Calculated properties

[r²SCAN] Mg on Ga's site with added H near the interface of amorphous Al2O3 on β-Ga2O3(-201), 2.2 Å into β-Ga2O3 from interface 1 (remark: one site in one model; its depth differs with its charge; not checked against measurements): binding energy (positive if bound) relative to interstitial H 4.3 Å into the β-Ga2O3 (Fermi level at the VBM of β-Ga2O3) = 0.64 eV, binding energy (positive if bound) relative to interstitial H 4.3 Å into the β-Ga2O3 (Fermi level at mid-gap of β-Ga2O3) = 0.64 eV, binding energy (positive if bound) relative to interstitial H 4.3 Å into the β-Ga2O3 (Fermi level at the CBM of β-Ga2O3) = 0.64 eV